Formula; Case; Method; As partial atomic charge (Hirshfeld) [e]; Least positive Hirshfeld charge on one methanethiolato ligand [e]; Most positive Hirshfeld charge on one methanethiolato ligand [e]; Hirshfeld ρs(As); Lowest Hirshfeld spin population on one methanethiolato ligand; Highest Hirshfeld spin population on one methanethiolato ligand
gaseous As(SMe)3⁻; doublet, anion of: tris(methanethiolato)arsine; ωB97X-D3(BJ); -0.04; -0.47; -0.25; 0.47; 0.07; 0.38